A (311̄) slab of In₃AgMg₆ [P2₁/m, No. 11] was studied in r²SCAN (remark: on (31−1), nearest to In and Mg), where its E_FS(H₂ dissociation, adjacent fragments, r²SCAN) equals 0.03 eV.